formula & symmetry & case & theory & remark & result \\
\hline
KNaLaTaO₅ & P4/nmm, no. 129 & Ti_Ta, 1-in-4 replacement & DFT-PBEsol & - & total spin magnetic moment of the cell 1 μB; maximum local spin moment 0.134 μB \\
In₅PAs₂Sb₂ & I4̄m2, no. 119 & (100) surface plane, 6.6 Å slab & HSE03 & - & calculated E_gap 0.5 eV \\
tungsten diarsenide & C2/m, no. 12 & Se_W, 1-in-12 replacement & mBEEF & doubtful: it includes the strain energy of another functional's geometry & energy of substitution 2.8 eV \\
Y₂NbIr₃ & P6₃/mmc, no. 194 & Sc_Nb, 1-in-6 replacement & DFT-PBEsol & - & energy of substitution -0.4 eV \\